{"compound": "stannite copper manganese tin selenide", "space_group": "I-42m", "method": "r2SCAN", "modulus of rigidity (G) [GPa]": 21, "modulus of elasticity in tension [GPa]": 57}
{"compound": "GdGaAl", "space_group": "Imm2", "method": "r2SCAN", "modulus of rigidity (G) [GPa]": 44, "modulus of elasticity in tension [GPa]": 110}
{"compound": "CrO4Sc", "space_group": "I41/amd", "method": "r2SCAN", "modulus of rigidity (G) [GPa]": 44, "modulus of elasticity in tension [GPa]": 120}
{"compound": "AgBi2Na5", "space_group": "Pmmn", "method": "r2SCAN+rVV10", "modulus of rigidity (G) [GPa]": 15, "modulus of elasticity in tension [GPa]": 37}
{"compound": "Na2BaGeTe4", "space_group": "I-42m", "method": "r2SCAN+rVV10", "modulus of rigidity (G) [GPa]": 8, "modulus of elasticity in tension [GPa]": 21}
{"compound": "PrAlSi", "space_group": "I41md", "method": "PBE", "modulus of rigidity (G) [GPa]": 60, "modulus of elasticity in tension [GPa]": 144}
{"compound": "layered α-lithium metaaluminate", "method": "r2SCAN", "modulus of rigidity (G) [GPa]": 115.3, "modulus of elasticity in tension [GPa]": 278}
{"compound": "GdPt2", "space_group": "Fd-3m", "method": "r2SCAN", "modulus of rigidity (G) [GPa]": 78, "modulus of elasticity in tension [GPa]": 203}
{"compound": "BaAgSb", "space_group": "P63/mmc", "method": "r2SCAN+rVV10", "modulus of rigidity (G) [GPa]": 30, "modulus of elasticity in tension [GPa]": 74}
{"compound": "Ru2Si2Zr", "space_group": "I4/mmm", "method": "r2SCAN", "modulus of rigidity (G) [GPa]": 90.8, "modulus of elasticity in tension [GPa]": 237}
{"compound": "B4EuRu4", "space_group": "P42/nmc", "method": "PBE", "modulus of rigidity (G) [GPa]": 85, "modulus of elasticity in tension [GPa]": 226}
{"compound": "Hf2Hg2Sc", "space_group": "I4/mmm", "method": "r2SCAN", "modulus of rigidity (G) [GPa]": 44, "modulus of elasticity in tension [GPa]": 116}
{"compound": "Mg2NCl", "space_group": "R-3m", "method": "r2SCAN", "modulus of rigidity (G) [GPa]": 55, "modulus of elasticity in tension [GPa]": 136}
{"compound": "Al3O6Sc", "space_group": "R3", "method": "r2SCAN", "modulus of rigidity (G) [GPa]": 127, "modulus of elasticity in tension [GPa]": 322}
{"compound": "caustic soda (NaOH)", "space_group": "I41md", "method": "r2SCAN+rVV10", "modulus of rigidity (G) [GPa]": 21, "modulus of elasticity in tension [GPa]": 55}
{"compound": "NaNbN2", "space_group": "P63/mmc", "method": "r2SCAN+rVV10", "modulus of rigidity (G) [GPa]": 97.9, "modulus of elasticity in tension [GPa]": 240}